Computed values

CN2Ta2W (P3m1) was studied in HISS, where its D(E) averaged from about 0.4 eV below to about 0.4 eV above EF equals 0.041 states/eV per atom.
Co8Pt3 (C2/m) was studied in SOGGA, where its D(E) averaged from about 0.4 eV below to about 0.4 eV above EF equals 1.137 states/eV per atom, its spin polarisation near the Fermi level equals -62.05 % and its largest on-site spin moment equals 1.774 μ_B.
Ba substituting for La in Ca3LaPd4 (P4/mmm) (1 in 4) was studied in HSE03 (remark: doubtful), where its D(E) averaged from about 0.4 eV below to about 0.4 eV above EF equals 0.307 states/eV per atom.
TaNb2Si2 (P4/mbm) was studied in r2SCAN meta-GGA, where its D(E) averaged from about 0.4 eV below to about 0.4 eV above EF equals 0.508 states/eV per atom, its modulus of rigidity (Hill average) equals 123.8 GPa, its Young's modulus E in the Hill approximation equals 310.5 GPa, its stiffness matrix element C11 equals 369.7 GPa, its stiffness matrix element C12 equals 161.3 GPa and its stiffness matrix element C13 equals 131.7 GPa.
The neutral arsenic self-interstitial in AlAsGa6Sb6 (R3m) (42-atom cell) was studied in GAM, where its D(E) averaged from about 0.4 eV below to about 0.4 eV above EF equals 0.123 states/eV per atom.
A substitutional indium impurity at the niobium site in niobium monosulfide (P-3m1) (1 in 18) was studied in GGA-PBEsol, where its D(E) averaged from about 0.4 eV below to about 0.4 eV above EF equals 0.582 states/eV per atom.
The neutral germanium self-interstitial in BaGa2Ge2 (Cmcm) (30-atom cell) was studied in HSE12s, where its D(E) averaged from about 0.4 eV below to about 0.4 eV above EF equals 0.175 states/eV per atom.
Within HSE06 hybrid DFT, a neutral titanium monovacancy in Ir2TaTi (P4/mmm) (32-atom cell) is found to have a D(E) averaged from about 0.4 eV below to about 0.4 eV above EF of 0.386 states/eV per atom.
Within BEEF-vdW, a neutral platinum monovacancy (site 3 of 3) in Fe6NiPt5 (Immm) (36-atom cell) is found to have a D(E) averaged from about 0.4 eV below to about 0.4 eV above EF of 0.765 states/eV per atom, a spin polarisation near the Fermi level of -45.16 %, a total spin magnetic moment of the cell of 58.15 μ_B and a largest on-site spin moment of 2.894 μ_B.
Within BEEF-vdW, a neutral carbon monovacancy (site 2 of 4) in C6HfTa5 (P4/mmm) (48-atom cell) is found to have a D(E) averaged from about 0.4 eV below to about 0.4 eV above EF of 0.310 states/eV per atom.
Within r²SCAN+D3(BJ)-ATM, a neutral silver monovacancy (site 1 of 2) in Ag6AlMg (P4/mmm) (32-atom cell) is found to have a D(E) averaged from about 0.4 eV below to about 0.4 eV above EF of 0.285 states/eV per atom.
A neutral hydrogen interstitial defect in AgCu2Pd3 (P4/mmm) (24-atom cell) was studied in optB86b-vdW, where its D(E) averaged from about 0.4 eV below to about 0.4 eV above EF equals 0.874 states/eV per atom.